Computed values

[optB88-vdW] NiAl₂, slab model of the (100) surface, ~8 Å thick ({100} of the parent tetragonal lattice): work function = 4.46 eV
[PET-OMat-S (machine-learned potential)] ZrTi₃V₈ (#156), point defect Mg_Ti (next to 1 Ti, 12 V and 3 Zr), 1 of 9 replaced: substitution energy = 0.83 eV
[HSE] MgCdSeTe (010) (#9), film 17.6 angstroms in thickness: surface energy = 0.32 J/m2
[HISS] BaSr3S4 (P4/mmm), (110) surface, 12.2 Å film: ionization potential = 5.27 eV